tetragonal Ba2 Ga1 Pd4 Sb3 [P-4m2, No. 115]
functional: r²SCAN
closest Pd–Ga contact distance: 2.67 angstrom
closest Pd–Sb contact distance: 2.67 angstrom
closest Ba–Pd contact distance: 3.56 angstrom